rev-vdW-DF2 predicts that adsorbed Ru(CH₃NC(CH₃)NCH₂) on Ru(0001) has a net Bader charge of the adsorbate of -0.37 e, a ΔWF on adsorption, 1.02 nm² per adsorbate of -1.59 eV and a largest harmonic frequency of the adsorbed species of 3063 cm^-1.
r2SCAN meta-GGA gives a Ga atom (neighbours O at 1.80, 1.91, 2.02, 2.03 and 2.04 Å; nearest metal Ga at 2.82 Å; 3.0 Å from the defect) at interstitial H (charge 0; as H on metal; nearest metals Zn at 2.0 Å, Zn at 2.1 Å, Ga at 2.8 Å, Zn at 2.9 Å and Ga at 3.0 Å) in amorphous InGaZnO_x (In/Ga/Zn molar ratio 2/2/1) (remark: a learned potential made the glass; this method's Ga and In couplings were 30 to 70% too small in two measured radicals; the isotropic part lacks core polarization; this form is never the stable one in HSE06) an A_iso(⁶⁹Ga) of -24.3 MHz, a smallest-magnitude principal component of the ⁶⁹Ga HFC tensor of -23.0 MHz, an intermediate-magnitude principal value of the ⁶⁹Ga hyperfine tensor of -24.7 MHz and a largest-magnitude principal value of the ⁶⁹Ga hyperfine tensor of -25.3 MHz.
PBEsol on r2SCAN+rVV10 geometries gives a slab model of the orthorhombic Pca21 Hf₀.₅Zr₀.₅O₂ (111) surface (free-standing, 5 cation layers) (polar c axis, layer-by-layer Hf/Zr ordering, 3 adsorbed H₂O per face per 45 Å² surface unit cell) (remark: not checked against measurements) an energy of the parent bulk crystal relative to the bulk monoclinic (P21/c) phase of 55.2 meV per cation.
optB88-vdW//rev-vdW-DF2 predicts that Ti(NH)Cl₄* dissociation into TiCl₄* and NH* on the N/Ti-terminated TiN(100) surface (remark: this method puts whole depositions too far uphill) has a reaction energy with each species adsorbed separately of 0.27 eV.
r2SCAN+rVV10 gives rutile-structured TiO₂ with La-for-Ti and F-for-O substitutions (1 and 1, respectively, per 16-f.u. supercell) (space group Cm, lowest-energy configuration sampled, fully relaxed at zero pressure) (remark: not checked against measurements; the rutile cell is partly reconstructed; the rutile cell can't hold a distortion that may lower it) a fractional contribution of oxygen to the valence band edge of 0.98 and a CBM Ti fraction of 0.96.
HSE06+rVV10 on r2SCAN+rVV10 geometries predicts that single Mn atom on freestanding 1T-HfS₂ monolayer with one S vacancy in the top S layer (remark: the same calculation in r2SCAN+rVV10 missed its lab check) has a binding energy at the global-minimum site with respect to the free atom, positive if bound of 2.13 eV, a transition-state energy for penetration relative to the free atom of 0.02 eV, a ΔE_min (ref. adatom on pristine sheet) of -0.29 eV and a transition-state energy for passing through the sheet, relative to an adatom on the pristine sheet of 1.86 eV.
r2SCAN-D4/SMD//B3LYP-D4 with 12 explicit outer waters gives the formation of [Zn(OH)₄]²⁻(aq) and H⁺(aq) from [Zn(OH)₃(H₂O)]⁻(aq) (remark: the same calculation in ωB97M-V/SMD missed its lab check; the method's mean absolute error on like measurements is 2.6 log units) an acid ionization constant (pK_a) at 25 °C of 10.0.
ωB97X-D3(BJ) predicts that the gas-phase formation of IrClF₅ and TiCl₃F from IrF₆ and TiCl₄ via ligand exchange has a newly formed Ir–Cl bond distance in product 1 of 2.19 Å, an Ir–Cl Mayer bond order in the first product (new bond) of 1.17, a Hirshfeld charge of Ir in the first product of 0.78 e, a length of the newly formed Ti–F bond in the second product of 1.73 Å, a Ti–F Mayer bond order in the second product (new bond) of 1.03 and a net charge on Ti in the second product from Hirshfeld population analysis of 0.52 e.